Within r2SCAN, GaMg4Si3 (No. 25) is found to have a ⟨q_Bader⟩(Mg) of 1.58 e, a ⟨q_Bader⟩(Ga) of -1.42 e and a ⟨q_Bader⟩(Si) of -1.64 e.

Bi5Sr8Te (No. 82) was studied in r2SCAN+rVV10, where its ⟨q_Bader⟩(Sr) equals 1.37 e, its ⟨q_Bader⟩(Bi) equals -1.88 e and its ⟨q_Bader⟩(Te) equals -1.55 e.

PtTa14 (No. 136) was studied in r2SCAN, where its ⟨q_Bader⟩(Ta) equals 0.15 e and its ⟨q_Bader⟩(Pt) equals -2.14 e.

ScPdCuAl (F-43m) was studied in r2SCAN, where its ⟨q_Bader⟩(Sc) equals 1.58 e, its ⟨q_Bader⟩(Pd) equals -1.78 e, its ⟨q_Bader⟩(Cu) equals -0.85 e and its ⟨q_Bader⟩(Al) equals 1.05 e.

Within r2SCAN, PdPt2Rh (No. 123) is found to have a ⟨q_Bader⟩(Rh) of 0.26 e, a ⟨q_Bader⟩(Pd) of 0.10 e and a ⟨q_Bader⟩(Pt) of -0.18 e.

AuLiO6Sr3 (No. 167) was studied in r2SCAN, where its ⟨q_Bader⟩(Li) equals 0.91 e, its ⟨q_Bader⟩(Sr) equals 1.60 e, its ⟨q_Bader⟩(Au) equals 1.59 e and its ⟨q_Bader⟩(O) equals -1.22 e.

Hf2Pt9Sn (No. 123) was studied in r2SCAN, where its ⟨q_Bader⟩(Hf) equals 2.01 e, its ⟨q_Bader⟩(Pt) equals -0.58 e and its ⟨q_Bader⟩(Sn) equals 1.18 e.

Within r2SCAN, Au5FrRb4 (No. 123) is found to have a ⟨q_Bader⟩(Fr) of 0.77 e, a ⟨q_Bader⟩(Rb) of 0.78 e and a ⟨q_Bader⟩(Au) of -0.78 e.

Within r2SCAN, Mn4CoPt15 (P4/mmm) is found to have a ⟨q_Bader⟩(Mn) of 1.12 e, a ⟨q_Bader⟩(Co) of 0.80 e and a ⟨q_Bader⟩(Pt) of -0.35 e.

Within r2SCAN, AlLa3Ni8 (No. 160) is found to have a ⟨q_Bader⟩(La) of 1.15 e, a ⟨q_Bader⟩(Ni) of -0.51 e and a ⟨q_Bader⟩(Al) of 0.67 e.

Al4AuPtY2 (No. 38) was studied in r2SCAN, where its ⟨q_Bader⟩(Y) equals 1.64 e, its ⟨q_Bader⟩(Pt) equals -3.91 e, its ⟨q_Bader⟩(Au) equals -3.39 e and its ⟨q_Bader⟩(Al) equals 1.01 e.

Within r2SCAN, AuHf5Ru4 (No. 123) is found to have a ⟨q_Bader⟩(Hf) of 1.58 e, a ⟨q_Bader⟩(Ru) of -1.61 e and a ⟨q_Bader⟩(Au) of -1.46 e.

Within r2SCAN+rVV10, La4PRhS2 (No. 10) is found to have a ⟨q_Bader⟩(La) of 1.60 e, a ⟨q_Bader⟩(Rh) of -1.70 e, a ⟨q_Bader⟩(P) of -1.80 e and a ⟨q_Bader⟩(S) of -1.46 e.

Y4W2Ge3C3 (C2/c) was studied in r2SCAN, where its ⟨q_Bader⟩(Y) equals 1.66 e, its ⟨q_Bader⟩(W) equals 1.01 e, its ⟨q_Bader⟩(Ge) equals -1.01 e and its ⟨q_Bader⟩(C) equals -1.88 e.

Within r2SCAN, CuIrZr (No. 63) is found to have a ⟨q_Bader⟩(Zr) of 1.72 e, a ⟨q_Bader⟩(Ir) of -1.64 e and a ⟨q_Bader⟩(Cu) of -0.09 e.

Hf2N2O (No. 13) was studied in r2SCAN, where its ⟨q_Bader⟩(Hf) equals 2.51 e, its ⟨q_Bader⟩(O) equals -1.42 e and its ⟨q_Bader⟩(N) equals -1.80 e.

Within r2SCAN, Mg3RuY10 (No. 194) is found to have a ⟨q_Bader⟩(Y) of 0.75 e and a ⟨q_Bader⟩(Ru) of -3.28 e.

Within r2SCAN, La3NiPt3 (No. 44) is found to have a ⟨q_Bader⟩(La) of 1.53 e, a ⟨q_Bader⟩(Ni) of -0.39 e and a ⟨q_Bader⟩(Pt) of -1.40 e.

MgSe (No. 136) was studied in r2SCAN+rVV10, where its ⟨q_Bader⟩(Mg) equals 1.65 e and its ⟨q_Bader⟩(Se) equals -1.65 e.

Within r2SCAN, Zr6CoRh2 (Amm2) is found to have a ⟨q_Bader⟩(Zr) of 1.00 e, a ⟨q_Bader⟩(Co) of -1.98 e and a ⟨q_Bader⟩(Rh) of -2.00 e.

SbPSe3 (Pnma) was studied in r2SCAN+rVV10, where its ⟨q_Bader⟩(Sb) equals 0.93 e, its ⟨q_Bader⟩(P) equals 0.45 e and its ⟨q_Bader⟩(Se) equals -0.46 e.

Within r2SCAN, ScHf2Sb (Cmcm) is found to have a ⟨q_Bader⟩(Sc) of 1.44 e, a ⟨q_Bader⟩(Hf) of 0.26 e and a ⟨q_Bader⟩(Sb) of -1.97 e.

Er2K3LaSe6 (No. 12) was studied in r2SCAN+rVV10, where its ⟨q_Bader⟩(K) equals 0.80 e, its ⟨q_Bader⟩(La) equals 1.85 e, its ⟨q_Bader⟩(Er) equals 1.91 e and its ⟨q_Bader⟩(Se) equals -1.34 e.

Ag3CaMg2 (No. 123) was studied in r2SCAN, where its ⟨q_Bader⟩(Ca) equals 1.33 e, its ⟨q_Bader⟩(Mg) equals 1.53 e and its ⟨q_Bader⟩(Ag) equals -1.46 e.